Computed values

Formula & System & Functional & Remark & Average QTAIM charge of the Si atoms directly bonded to it before the impulse [e] \\
\hline
H-covered Si(111) (one H on each first-layer Si) after incorporating 0.9 HF units per nm² of surface & recoil ejection of F from the surface, PKA: outermost F with 1 F–Si bond to the surface, direction: outward normal, cell: 1.15 nm², temperature: 0 K & DFT-r2SCAN & Bader's method divides the host's own bonds unreliably & 0.75 \\